Calculated properties

Q: What does r²SCAN+U give for Sr2Y4Cu2Fe2O13 in C2/c?
A: The E_hull is 6 meV atom⁻¹ and the density ρ is 5.53 g/cm³.